Calculated properties

Task: estimate the GGA-PBE result for delta-WN (P-6m2, #187) ((0001) plane strained biaxially by +2%) (remark: doubtful).
Answer: strain energy 15.34 meV atom⁻¹

Task: estimate the SevenNet-l3i5 (machine-learned potential) result for α-quartz SiO2 (+2% uniaxial strain parallel to [0001]).
Answer: strain energy 1.415 meV atom⁻¹ and uniaxial stress σ (positive in tension) 1.688 GPa

Q: What does GGA-PBEsol give for thortveitite-type Mg2As2O7 ((010) plane strained biaxially by -1.5%)?
A: The strain energy is 2.425 meV atom⁻¹ and the ⟨σ∥⟩ (tension positive) is -2.104 GPa.

Q: What does PET-OMat-S (machine-learned potential) give for MnFeNi2P2 (Pmn21, #31) (-1% uniaxial strain parallel to [100])?
A: The strain energy is 0.551 meV atom⁻¹ and the uniaxial stress σ (positive in tension) is -1.579 GPa.

Task: estimate the GFN1-xTB (tight binding) result for AlB3N4 (Pm, #6) (+2% strain along [100], no Poisson relaxation).
Answer: strain energy 4.701 meV atom⁻¹ and uniaxial stress σ (positive in tension) 9.173 GPa

Task: estimate the GGA-PBEsol result for BaSrTi2O6 (Fm-3m, #225) ((111) plane strained biaxially by +0.75%).
Answer: strain energy 1.411 meV atom⁻¹ and ⟨σ∥⟩ (tension positive) 2.809 GPa

Task: estimate the GGA-PBEsol result for Ga2AlAsSb2 (P3m1, #156) ((0001) plane strained biaxially by +0.5%).
Answer: strain energy 0.503 meV atom⁻¹ and ⟨σ∥⟩ (tension positive) 0.598 GPa

Task: estimate the GGA-PBEsol result for Mg3CTe (Pm-3m, #221) ((001) plane strained biaxially by +2.4%).
Answer: strain energy 8.809 meV atom⁻¹ and ⟨σ∥⟩ (tension positive) 3.197 GPa